24H-CdI₂, ultrathin sheet, layer count 2
functional: r²SCAN+D3(BJ)
theoretical energy band gap: 2.79 eV
experiment: bulk CdI2 (phase not stated): band gap 3.1 eV (bulk)

Cr₂SiO₄ in Fdd2, germanium-on-silicon substitution, 1 out of 4
functional: DFT-PBEsol
net μ_spin per cell: 0.000 Bohr magnetons
maximum site-projected spin moment: 3.550 Bohr magnetons

NiSi₂ (0001) in P-3m1, 21.2 Å thick
functional: DFT-PBEsol
mean density of states in a window of roughly ±0.2 eV centred on E_F: 0.433 states/eV per atom

AlCuLi₆ in P-6m2, silver-on-lithium substitution (site 1 of 2), 5.56% Ag substitution
functional: DFT (r2SCAN)
remark: doubtful
lattice constant a: 5.635 angstrom
c-axis lattice parameter: 4.619 angstrom

InCu3O2 in R-3m
functional: DFT-PBEsol
lattice constant a: 5.733 angstrom
c-axis lattice parameter: 9.730 angstrom

Sn₂MgGe₃O₆ in Pmm2
functional: r²SCAN+rVV10
avg. distance from Ge to its 4 NNs: 2.074 angstrom

ordered Sc₀.₅In₀.₅N, thin film exposing the (110) face, ~9 Å slab cut parallel to {100} of the cubic parent structure, with Y occupying the outermost Sc sites
functional: DFT-PBEsol
vacuum work function: 3.36 eV

Tl2AlInSe4 in I-42m, (100) surface, 8.0 Å film
functional: DFT-PBEsol
IP: 5.79 eV